Calculated properties

PbCl2, two-dimensional crystal by HSE03 -> electron affinity 4.02 eV
PbSe, two-dimensional crystal, lattice fixed to that of SnSe by DFT (PBEsol) -> electron affinity 3.14 eV